Computed values

Within r²SCAN, an O atom (bonded to 1 In, 1 Ga and 1 Zn; to 1 In, 1 Ga and 2 Zn without the defect; 2.81 Å from the defect) at interstitial H (charge -1; as H on metal; nearest metals Ga at 1.6 Å, In at 2.5 Å, In at 2.5 Å, Zn at 2.6 Å and Ga at 2.6 Å) in amorphous InGaZnO4 with a low mass density of 5.53 g cm⁻³ (remark: such values missed their lab check; a learned potential made the glass; usually not the lowest form at this charge) is found to have a ¹⁷O quadrupolar coupling constant C_Q of 4.81 MHz and an EFG asymmetry parameter η of 0.37.